Calculated properties

At the r2SCAN+rVV10 level, the Er(0001)/hexagonal MoS2(0001) interface shows a minimum distance across the interface d_min of 2.66 Å and an interfacial dipole shift of -1.56 eV.
At the r2SCAN+rVV10 level, the Zr5Te6(10-10)/YSF(0001) interface shows a minimum distance across the interface d_min of 2.13 Å and an interfacial dipole shift of 0.272 eV.
According to r2SCAN+rVV10, the Be(0001)/CdZnTe2(100) [zincblende (110)] interface has a minimum distance across the interface d_min of 2.19 Å and an interfacial dipole shift of 1.26 eV.
According to r2SCAN+rVV10, Fm-3m Pt(111) on P63/mmc YSF(0001), fit 2 has a minimum distance across the interface d_min of 2.30 Å and an interfacial dipole shift of 0.108 eV.
At the r2SCAN+rVV10 level, the Ag(111)/AgGaTe2(101) interface shows a minimum distance across the interface d_min of 2.72 Å and an interfacial dipole shift of 0.00260 eV.
At the r2SCAN+rVV10 level, Cmc21 SrBi2Ta2O9(100) on R-3c NdAlO3(01-12) shows a minimum distance across the interface d_min of 2.11 Å.
At the r2SCAN+rVV10 level, the YZn(100)/LaN(100) interface shows a minimum distance across the interface d_min of 1.99 Å and an interfacial dipole shift of 2.02 eV.
At the r2SCAN+rVV10 level, Pm-3m ScPt3(100) on I4/mmm Ca4P2O(110), fit 2 shows a minimum distance across the interface d_min of 2.21 Å and an interfacial dipole shift of 3.61 eV.
According to r2SCAN+rVV10, Pm-3m ThRh3(110) on Pbca PdS2(001) has a minimum distance across the interface d_min of 2.29 Å and an interfacial dipole shift of -0.523 eV.
According to r2SCAN+rVV10, the Ti3Al(0001)/SiO2(101) [P4_12_12] interface has a minimum distance across the interface d_min of 1.98 Å and an interfacial dipole shift of -1.75 eV.
At the r2SCAN+rVV10 level, P-3m1 TiSe2(0001) on R-3m RbNdO2(0001) shows a minimum distance across the interface d_min of 3.55 Å and an interfacial dipole shift of 3.82 eV.
According to r2SCAN+rVV10, P-3m1 Sb2Te(0001) on P63/mmc MoSe2(0001) has a minimum distance across the interface d_min of 3.54 Å and an interfacial dipole shift of 0.0737 eV.